Calculated properties

compound; space group; system; functional; remark; result
initially clean α-MoO3(010) after 1:2 replacement of oxygen by chlorine (3.1 O nm⁻² replaced); -; simulation cell with a 1.29 nm² cross-section parallel to the surface; RPBE//r²SCAN+rVV10; "a rebuilt layer, which a real surface needn't reach; the slab may be too thin"; shift of the vacuum level from the unmodified surface, relative to the potential deep in the slab -0.67 eV
tetragonal STO; I4/mcm, tetragonal; Na_Sr-H_i pair, net charge 0 e; r²SCAN; -; "mean QTAIM charge q(O) of 2 atoms 3.2 Å from the centre of the defect -1.30 e; Bader charge on a single Sr atom at 3.5 Å from the defect centre 1.62 e; Bader charge on a single O atom at 3.5 Å from the defect centre -1.31 e; mean QTAIM charge q(O) of 2 atoms 4.2 Å from the centre of the defect -1.30 e; mean QTAIM charge q(O) of 2 atoms 4.6 Å from the centre of the defect -1.28 e"
o-hafnia; Pca21, orthorhombic; N_O-Ta_Hf pair, lowest-energy structure taken separately for each charge; r²SCAN; not checked against measurements; "(0/−) acceptor level above the valence band 4.32 eV; dε(0/-1)/dP, referenced to the VBM 20 meV/GPa; pressure coefficient of EC − ε(0/-1) -9 meV/GPa"
amorphous gallium-zinc oxide (2:1 Ga:Zn); -; "Zn atom (bonded to 4 O; to 5 O without the defect; 2.71 Å from the defect) at an O vacancy (charge +2; the missing O was bonded to 2 Ga and 2 Zn; nearest metals Ga at 2.1 Å, Ga at 2.3 Å, Zn at 2.4 Å, Zn at 2.7 Å and Ga at 3.6 Å)"; LAK on r²SCAN geometries; "such values missed their lab check; a learned potential made the glass"; ⁶⁷Zn quadrupolar coupling constant C_Q 21.0 MHz
initially clean rutile GeO2(110) with 0.9 adsorbed HBr molecules per nm²; -; simulation cell with a 1.07 nm² cross-section parallel to the surface; r²SCAN+rVV10; sensitive to the slab's thickness; "mean Bader charge of added Br bonded to 1 Ge -0.48 e; r(Br-Ge), average bond length for added Br atoms bonded to 1 Ge 2.401 Å"
amorphous In-Ga-Zn-O (In:Ga:Zn = 5:1:3); -; "Zn atom (neighbours O at 2.08, 2.09, 2.13, 2.27 and 2.33 Å; H at 1.73 Å; nearest metal In at 2.88 Å; 1.73 Å from the defect) at two interstitial H from a split H2 (charge 0; as one H on metal and a hydroxyl; the metals nearest to either H are Zn at 1.7 Å, Zn at 2.0 Å, In at 2.5 Å, In at 2.6 Å and In at 2.6 Å)"; HSE06 on r²SCAN geometries; "such values missed their lab check; a learned potential made the glass"; "⁶⁷Zn quadrupolar coupling constant C_Q -13.0 MHz; EFG tensor asymmetry 0.29"
amorphous In2O3; -; "O atom (bonded to 3 In; 2.80 Å from the defect) at an O vacancy holding two H (charge +2; as one H on metal and a hydroxyl; the missing O was bonded to 3 In; nearest metals In at 2.2 Å, In at 2.3 Å, In at 2.4 Å, In at 3.2 Å and In at 3.2 Å)"; HSE06 on r²SCAN geometries; "such values missed their lab check; a learned potential made the glass"; C_Q(¹⁷O) 6.31 MHz
cation-anion co-doped ZrO2 (V on 6.25% of metal sites, N on 3.12% of anion sites) in the antipolar orthorhombic Pbca phase; -; zero stress, one Zr30V2O62N2 special quasirandom structure (SQS); HSE06 on r²SCAN+rVV10 geometries; not checked against measurements; "top of the occupied states relative to that of the polar Pca2_1 phase, anion-aligned -0.15 eV; conduction band edge relative to that of the polar Pca21 phase, with levels aligned at the anions -0.05 eV"
adsorbate-free buckled-dimer Si(100)-p(2×2) surface; -; one impact of a neutral 75 eV Ar atom, normal incidence, impact line 1.79 Å from a top Si atom and 0.84 Å from another Si atom 1.4 Å below the top, slab at 0 K, at peak force on the projectile; r²SCAN; "not checked against measurements; one trajectory, not a mean"; potential energy relative to the slab at rest and the projectile at infinity 21.35 eV
Ge(111) with a single hydrogen atom chemisorbed on each first-layer germanium atom; -; etch step (*Ge)3GeCl + Cl2(g) → (*Ge)2GeCl2 + *GeCl (Cl2 breaking the Ge-Ge back bond), computational cell spanning 1.25 nm² in the surface plane; r²SCAN+rVV10; "not checked against measurements; a ligand bridges two atoms, which the equation doesn't show; other bonds change too"; product energy relative to the separated reactants -0.51 eV
polar Pca2_1 Hf0.5Zr0.5O2(001) slab between the (110) faces of two tungsten electrodes shorted together; -; 8-cation-layer monodomain film, cation-ordered, biaxially strained by +2%, sharp interfaces, bcc W electrodes strained to the film lattice, P referenced to cubic fluorite; PBEsol on r²SCAN+rVV10 geometries; not checked against measurements; through-thickness electric field in the film (positive along P, negative against it) 3.4 MV/cm
uncovered (100) face of copper; -; "band of the rock of CH3 bonded to N (mixed with the antisymmetric N-C stretch of CH3 bonded to N; the 4th highest in wavenumber of 4 such; one mode per cell) at the reacting site after the step SiMe3(NMe2) → SiMe3* + NMe2*, cell covering 1.0 square nanometres"; r²SCAN+rVV10; the product may have lower forms; share of the assigned vibration in the band 55 %
m-phase HfO2(001) on an amorphous SiO2 layer; -; "Hf atom (bonded to 5 O at 1.93 to 2.28 Å; 2.0 Å from the defect's centre; 1.2 Å into the monoclinic HfO2 from the interface) at an O vacancy (charge 0; 2.5 Å into the monoclinic HfO2 from the interface) in a stack"; HSE06; one small model of the interface; ground-state IAO charge of Hf 1.29 e
HfO2 in the polar orthorhombic Pca2_1 structure with S substituted on 6.25% of the anion sites; -; stress: 0, cell: Hf32O60S4, polarization reversal path: lowest found without constraints, formula units switched: 32; HSE06 on r²SCAN+rVV10 geometries; -; theoretical energy band gap (at the transition state) 4.12 eV
theta-aluminum oxide; -; Mg_Al-H_i pair, q = +1, S = 1/2, 6-fold coordinated Al site with a mean O–Al distance of 1.93 Å, approximate C1 symmetry; PBEsol on HSE06 geometries; HSE06, which gave the structure, may spread the hole too far; "summed spin population Σρ(Al) -0.01 electrons; summed spin population Σρ(H) 0.00 electrons; summed spin population Σρ(Mg) 0.00 electrons; summed spin population Σρ(O) 1.01 electrons"
thermal ALD of ScSi on Sc/Si-terminated ScSi(010) (axes c < a < b) from ScCp3, then SiHCl3, then H2; -; doses: 10 Pa for 2 s then 100 Pa for 10 s then 100 Pa for 10 s, with 5 s purges; a mean-field microkinetic model on optB88-vdW//rev-vdW-DF2 (worse than guessing on published processes); "this model missed its lab check; the model has no silicide that is richer in Si; the precursor already loosens a ligand as it lands; the model has no sink for the precursor's carbon, so any that stays limits growth; some by-products' volatility is assumed; no growth of ScSi, with solid SiC favoured; that may be false, as this functional puts deposition too far uphill"; net number of Sc atoms deposited per unit area per cycle at 200 °C 0.00 atoms/nm²
ruthenium at a Σ3 (110) twist grain boundary in body-centered cubic molybdenum; -; Mo-site substitution, solute areal density 4.75 nm⁻²; LAK + Landauer transport; "the same calculation in r2SCAN missed its lab check on pure metals' clean boundaries; may not be converged"; "added area-specific resistance vs. the undoped boundary 0.012 fΩ m²; areal resistance 0.804 fΩ m²; mean probability of electron backscattering at the interface 47.2 %; conductance per area from the Landauer formula 0.5873 ×10¹⁵ S/m²"
β-gallium(III) oxide; C2/m, monoclinic; Cl_O-Fe_Ga pair, charge +1, spin 5/2, on the O site with 3 Ga at a mean 1.91 Å and the Ga site with 6 O at a mean 2.00 Å, about C1 symmetry, nucleus: Cl with 2 Ga at 2.27 to 2.40 Å and 1 Fe at 2.40 Å, part of the defect, 2.4 Å from the atom with the most spin; r²SCAN on HSE06 geometries; "the isotropic part lacks core polarization; in a test radical the isotropic part was over 25% off the all-electron value"; "isotropic part of the ³⁵Cl hyperfine interaction 8.19 MHz; axial part b of the chlorine-35 hyperfine interaction (where A∥ = a + 2b) 2.58 MHz"
short-circuited TiN(111)/Hf0.5Zr0.5O2(001)/TiN(111) capacitor with a polar Pca2_1 film and Ti-terminated electrodes; -; 8 cation planes thick, ordered alloy, rock-salt TiN strained to fit the film, abrupt single-domain model, polarization counted from cubic fluorite, with Sc in place of all the outermost cations and 1/2 O removed for each outermost cation at its top interface, at the top electrode; RPBE on r²SCAN+rVV10 geometries; "the same calculation in r2SCAN+rVV10 missed its lab check; electrons in the film probably pin an interface's barrier; includes any change in the interface's bonding"; electron barrier change ΔΦn upon polarization switching (away from the electrode minus toward it) 1.49 eV
zirconium silicate; I41/amd, tetragonal; Al_Si-Al_Si pair, charge -1, spin 1/2, about Cs symmetry, nucleus: O with 1 Si at 1.63 Å and 2 Zr at 2.13 to 2.32 Å, 2.79 Å from the atom with the most spin, mean of 2 alike; DD-PBE0 on HSE06 geometries; "this charge is never the stable one; the sign means little, as η is near 1"; ¹⁷O quadrupole coupling constant 2.82 MHz
disilicon dinitride oxide; Cmc21, orthorhombic; Ni_Si center, charge +1, spin 5/2, about C1 symmetry, nucleus: Ni with 1 O at 1.75 Å and 3 N at 1.85 to 1.89 Å, part of the defect and with the most spin; HSE06; "transition-metal guests' couplings missed their lab check; much of the isotropic part may be the PAW potential's error; the orbital term is left out, and may be large"; A_iso(⁶¹Ni) 45.5 MHz
bond scission of adsorbed CCCH2CHC(O)O that gives CCCH2CC(O)O* and H* on iridium (100); -; -; harmonic transition-state theory on rev-vdW-DF2; this method missed its lab check on barriers; "decadic logarithm of the forward rate coefficient in s⁻¹ at 200 °C 9.8; decadic logarithm of the forward rate coefficient in s⁻¹ at 300 °C 10.5; decadic logarithm of the forward rate coefficient in s⁻¹ at 400 °C 11.1; log10 of the site-normalized backward rate constant in s⁻¹ at unit coverages, 300 °C 6.5"
β-ZrF4(100) with one added ZrF4 unit; -; reaction Zr(NH2)* + F* + NH3(g) → Zr(NH2)2* + HF(g) at the added Zr atom (originally bonded to 6 F), 1.54 nm² cell; HSE06-D3(BJ)//r²SCAN+rVV10; "not checked against measurements; a state may be metastable"; reaction energy of the ligand's uptake 0.69 eV
amorphous gallium-zinc oxide (1:2 Ga:Zn); -; "Zn atom (bonded to 4 O; to 5 O without the defect; 3.36 Å from the defect) at an O vacancy holding one H (charge -1; as H on metal; the missing O was bonded to 4 Zn; nearest metals Zn at 1.8 Å, Zn at 1.8 Å, Zn at 2.0 Å, Zn at 2.2 Å and Ga at 3.1 Å)"; HSE06 on r²SCAN geometries; "such values missed their lab check; a learned potential made the glass; it may ionize in a larger cell; metals trap two of the electrons, and in HSE06 such forms are almost never as stable as charge +1"; ⁶⁷Zn quadrupolar coupling constant C_Q 40.3 MHz
homogeneous gas reaction TiCl4 + GeH2 → Ti(GeH2Cl)Cl3 (bond insertion); -; -; ωB97X-D3(BJ); the bond is only partly broken in the product; "Hirshfeld (stockholder) charge of titanium in the product 0.30 e; Hirshfeld (stockholder) charge of germanium in the product 0.26 e"
a-Al2O3 on a-InGaZn4O7; -; "Zn atom (bonded to 3 O at 1.95 to 2.15 Å and 1 C at 2.13 Å; bonded to the added C; 2.0 Å into the amorphous InGaZn4O7 from the interface) at C on O's site with added H (charge 0; spin moment 1 μB; 1.4 Å into the amorphous InGaZn4O7 from the interface) in a stack"; HSE06; "one small model of the interface; includes a wider rearrangement of the stack; atoms move off their sites"; ground-state IAO charge of Zn 1.44 e
fluorine incorporated in place of oxygen in an amorphous In-Zn-O network (In-to-Zn ratio of 2 to 1); -; site-averaged (n = 3), defect anion environment 2 In + 2 Zn, EF at the conduction band minimum, reference states ½F2 and ½O2; HSE06; "a learned potential made the glass; not checked against measurements; some sites trap no further electrons"; charged-state formation energy (q = +1) -1.53 eV
cubic diamond (carbon); -; V_C-V_C pair, charge -1, spin 1/2, about Cs symmetry, nucleus: C with 4 C at 1.54 to 1.55 Å, 2.46 Å from the atom with the most spin, mean of 4 alike; r²SCAN on HSE06 geometries; "may be spin-contaminated; in a test radical the isotropic part was over 25% off the all-electron value"; "carbon-13 contact hyperfine coupling 29.8 MHz; anisotropic ¹³C HFC A_aniso (A∥ = A_iso + 2A_aniso) 3.67 MHz"
wurtzite CdS (P63mc) with Br on 1.39% of the S sites (2.8×10²⁰ cm⁻³); -; periodic array of neutral dopants, at the undoped r2SCAN+rVV10 lattice, no spin-orbit coupling; LAK on r²SCAN geometries; the same calculation in HSE06 missed its lab check; theoretical Eg(doped) − Eg(undoped), taken between host-like band edges -0.007 eV
magnesium oxide; -; Ga_Mg-V_Mg pair, lowest-energy structure taken separately for each charge; HSEsol; "the supercell may bias an open shell's anisotropy; not checked against measurements"; "algebraically smallest eigenvalue of Pij, the elastic dipole tensor, in the 0 charge state (positive if the crystal expands) -2.7 eV; P2 (q = 0), elastic dipole tensor eigenvalue with P1 ≤ P2 ≤ P3 (positive for expansion) 0.6 eV; P1 in the 0 charge state (elastic dipole principal values ordered P1 ≥ P2 ≥ P3, positive for dilatation of the crystal) 0.6 eV"
HCl-mediated Ga–O bond scission in the Ga2O3 model cluster Ga(OH)2(H2O)-OGa(OH)2(H2O) in water; -; 3 more waters included explicitly, 1 mol dm⁻³ etchant with its components already associated, metal first takes up the new ligand; ωB97M-V/SMD//B3LYP-D4; "this method missed its lab check; includes the metal's uptake of water; the metal may hold too few waters; forms with a further bridge, which can be much lower, were left out"; "complexation free energy at 25 °C (reactant complex minus separated reactants) -46.2 kJ mol⁻¹; Gibbs free energy difference ΔG at 25 °C of transition state 1 (Ga-Cl formation accompanied by H transfer) with respect to the sum of the isolated reactants -37.9 kJ mol⁻¹; free energy of the product complex with respect to the isolated reactants at 25 °C -38.7 kJ mol⁻¹"
amorphous In-Ga oxide (In:Ga = 1:1); -; "O atom (bonded to 3 In and 1 Ga; 3.52 Å from the defect) at an O vacancy holding one H (charge +1; as H on metal; the missing O was bonded to 3 In and 1 Ga; nearest metals Ga at 1.9 Å, In at 2.3 Å, In at 2.6 Å, In at 2.7 Å and Ga at 3.6 Å)"; r²SCAN; "such values missed their lab check; a learned potential made the glass"; "C_Q(¹⁷O) 2.11 MHz; EFG tensor asymmetry 0.89"